Calculated properties

When *MoO2Cl2 → *MoOCl2 + *O on NH*-precovered Mo(110), 10.7 NH* nm⁻² (1.12 nm² cell) is calculated with RPBE//rev-vdW-DF2 (remark: the layer rearranges into a higher form than its reference, and a lower one may exist), the activation barrier relative to the adsorbed reactant is 0.82 eV, the transition-state level on the energy profile, with the gas-phase reactant as zero is 0.37 eV and the ETS(covered) − ETS(clean), both relative to the gas phase is 3.18 eV.
When chemical (antisite) disorder in TiAl (titanium aluminide) (P4/mmm) (long-range order parameter 0.90, where 1 is ordered and 0 random) is calculated with LDA on PBEsol geometries, the g(EF), electronic density of states per atom at the Fermi level is 0.87 states/(eV atom) and the energy per atom relative to the perfect crystal is 0.026 eV atom⁻¹.
We ran ωB97X-D3(BJ) on gaseous Co(CO)2 (name: dicarbonylcobalt) and found that its Hirshfeld charge on Co is -0.01 e, its Hirshfeld group charge per coordinated carbonyl is 0.00 e, its Co Hirshfeld spin population is 1.11 and its spin population per CO ligand (Hirshfeld) is -0.06.
We ran PBE0-D3(BJ)//ωB97X-D3(BJ) on gaseous MoOCl3 (name: trichlorooxomolybdenum) (remark: not checked against measurements) and found that its first vertical ionization energy is 8.99 eV, its adiabatic ionization energy is 8.66 eV, its vertical electron affinity is 2.53 eV, its adiabatic electron affinity (EA_a) is 3.02 eV and its vertical detachment energy of the anion is 3.44 eV.